Al5AsP4 in Cmc21, (510) surface
functional: DFT (r2SCAN)
γ_surf: 0.9 J/m2

ThPtGe(111) slab in F-43m
functional: DFT (r2SCAN)
γ_surf: 1.5 J/m2

Sc3Ti4WTc4Ru4(110) slab in Fm-3m
functional: DFT (r2SCAN)
γ_surf: 2.4 J/m2

Sr3GaSb3(10-2) slab in P21/c
functional: r2SCAN+rVV10
γ_surf: 0.7 J/m2